Simulation summary

1. TcAcO4F2 (P1): r²SCAN nearest neighbours (Tc–O) 1.71 Å, nearest neighbours (Ac–F) 2.42 Å
2. ScTl3Sb2Se6 (C2/m): r²SCAN+rVV10 nearest neighbours (Sc–Se) 2.74 Å, nearest neighbours (Sb–Se) 2.86 Å, nearest neighbours (Tl–Se) 3.22 Å
3. RbNa5P2 (Immm): r²SCAN+rVV10 nearest neighbours (Na–P) 2.74 Å, nearest neighbours (Rb–Na) 3.72 Å
4. LiAuBr4 (P21/c): r²SCAN+rVV10 nearest neighbours (Au–Br) 2.46 Å, nearest neighbours (Li–Br) 2.75 Å
5. ScMgIrZn (F-43m): r²SCAN nearest neighbours (Mg–Ir) 2.77 Å, nearest neighbours (Sc–Ir) 2.77 Å, nearest neighbours (Sc–Zn) 2.77 Å
6. In4Pd3Rh (P4/mmm): r²SCAN nearest neighbours (Rh–In) 2.79 Å, nearest neighbours (Pd–In) 2.82 Å
7. CsPSeS2 (Immm): r²SCAN+rVV10 nearest neighbours (P–S) 1.98 Å, nearest neighbours (P–Se) 2.31 Å, nearest neighbours (Cs–S) 3.63 Å
8. Sc5ZnSe4 (I4/m): r²SCAN nearest neighbours (Zn–Sc) 2.65 Å, nearest neighbours (Sc–Se) 2.72 Å